At the GGA-PBEsol level, Mn on the Si site at the (110) twin boundary in MnP-type NiSi (1.47 solutes per nm² of boundary) shows a moment on the Mn solute atom of 3.30 μB.

At the r²SCAN level, Mn substituting for Cu at the (101)[010] symmetric tilt grain boundary in θ-CuAl2 (1.08 solute atoms per nm²) (remark: a lower structure of the clean boundary exists; the solute's site lies off the boundary plane; the functionals differ on the solute's moment) shows a moment on the Mn solute atom of 2.62 μB.

At the GGA-PBEsol level, Mn substituting for Ru at the Σ3 (112)[11̄0] symmetric tilt grain boundary in CsCl-type RuAl (1.15 solutes per nm² of boundary) shows a moment on the Mn solute atom of 2.95 μB.

According to GGA-PBEsol, Mn at the Σ = 9 (221)[11̄0] symmetric tilt grain boundary in fcc Ir (Ir-site substitution, solute areal density 2.25 nm⁻²) has a moment on the Mn solute atom of 2.74 μB.

At the LDA level, Mn impurity at the hcp Ru (112̄1)[11̄00] symmetric tilt GB (Ru-site substitution, solute areal density 1.19 nm⁻²) shows a moment on the Mn solute atom of 1.94 μB.

At the GGA-PBEsol level, the C54 TiSi₂ (011) twin boundary with Mn substituting for Ti (0.88 solutes/nm², a < b < c setting) (remark: the solute's site lies off the boundary plane; the functionals differ on the solute's moment) shows a moment on the Mn solute atom of 0.00 μB.

At the GGA-PBEsol level, Mn at the Σ9 (114)[1-10] symmetric tilt grain boundary in fcc Cu (substituting for Cu, 3.69 solute atoms per nm²) (remark: a lower structure may exist) shows a moment on the Mn solute atom of 3.46 μB.

At the GGA-PBEsol level, Mn-doped Σ5 (210)[001] symmetric tilt grain boundary in fcc Rh (Rh-site substitution, solute areal density 1.24 nm⁻²) shows a moment on the Mn solute atom of 3.62 μB.